Computed values

crystal, symmetry, method, result
Ba-Ir-Ga compound BaIrGa, P4/nmm, r²SCAN+rVV10, n(Ga 4p) per atom summed over filled states 2.5; occupied Ga 4p band center relative to the Fermi level -2.52 eV
Hf-Co-Zn compound Hf4Co2Zn5, P2/m, DFT-r2SCAN, plasma frequency 2.80 eV; root-mean-square Fermi velocity 3.05 ×10⁵ m/s; resistivity–mean free path product (ρλ) 20.7 ×10⁻¹⁶ Ω m²; min. plasma freq. 2.27 eV; largest principal value of ωp 3.46 eV; resistivity–mean free path product along the best axis 15.7 ×10⁻¹⁶ Ω m²